DFT results

At the RPBE on r2SCAN geometries level, Al migration by the interstitial mechanism in WSi2 (space group I4/mmm) (remark: not checked against measurements; may not be converged with the cell's size) shows a solution energy at the highest saddle point, relative to bulk Al of 6.57 eV.

At the RPBE on r2SCAN geometries level, Ag interstitial migration in Ta (elemental tantalum) (space group #229) (remark: not checked against measurements) shows a solution energy at the highest saddle point, relative to bulk Ag of 5.32 eV.

According to DFT (r2SCAN), Ru interstitial migration in MoSi2 (moly disilicide) (space group #139) (remark: not checked against measurements; may not be converged with the cell's size) has a solution energy at the highest saddle point, relative to bulk Ru of 7.64 eV.